SevenNet-l3i5 (machine-learned potential) run on LaRhAs in I4₁md finished: enthalpy of formation = -1.18 eV per atom
r²SCAN+SOC run on CaGeTe₂ in P4/mmm finished: theoretical smallest valence-to-conduction band gap at the same k-point = 0.674 eV
B3LYP run on SrPtO₃ in Cmcm finished: theoretical smallest valence-to-conduction band gap at the same k-point = 3.059 eV
TPSSh run on PdV₂O₆ in C2/m finished: theoretical smallest valence-to-conduction band gap at the same k-point = 2.336 eV
HSE06 run on Hf₃N in P6₃22 finished: average DOS within approximately ±0.4 eV of the Fermi level = 0.277 states/eV per atom
r²SCAN+SOC run on CdPbSnSe₂Te in Imm2 finished: theoretical electronic band gap = 0.00 eV
r2SCAN run on ordered Mg₀.₆Zn₀.₄S in C2/m finished: enthalpy of formation = -1.28 eV per atom
PET-OMAD-S (machine-learned potential) run on TaPt₂ in I4/mmm finished: G_Hill = 64.34 GPa, Hill-averaged Young's modulus = 178.0 GPa, elastic stiffness c11 = 300.0 GPa, elastic stiffness c12 = 286.8 GPa, elastic stiffness c13 = 165.3 GPa, elastic stiffness c33 = 461.4 GPa